Computed values

[PBE] AISe (space group P4/nmm): density of electronic states g(E) within roughly 0.4 eV on either side of the Fermi level = 0.297 states/eV per atom
[optB86b-vdW] TiPtSi2 (010) (space group Pmc2_1), 13.3 Å slab: density of electronic states g(E) within roughly 0.2 eV on either side of the Fermi level = 0.516 states/eV per atom
[PBE] Hf4Co7Ge6 (space group Im-3m), neutral V_Co center (4-fold site), relative to the pure elements, supercell of 34 atoms (remark: doubtful: it includes the strain energy of another functional's geometry): formation enthalpy = 1.41 eV
[PBEsol] Si2CGe (space group Pmn21), (100) surface, 6.5 Å film: ⟨dNN⟩ = 1.982 Å, film thickness (nucleus to nucleus) = 6.372 Å, closest atom–atom distance = 1.789 Å